DFT results

r²SCAN+rVV10 predicts that vacancy-compensated Eu-doped Hf0.5Zr0.5O2 in the antipolar Pbca structure, 12.5% Eu on cation sites, 3.12% V_O on O sites (stress-free, one quasi-random Hf14Zr14Eu4O62 cell) has an average effective coordination number of Eu of 6.8, a mean bond length of europium atoms of 2.328 Å, an average effective coordination number of Hf of 6.6, a mean bond length of hafnium atoms of 2.126 Å, an average effective coordination number of Zr of 6.6 and a mean bond length of zirconium atoms of 2.144 Å.